[r²SCAN] triclinic Zn₂SiGePAs₃ in P1: heat of formation = -0.28 eV/atom
[r²SCAN] rhombohedral KRhO₂ in R3m: heat of formation = -1.28 eV/atom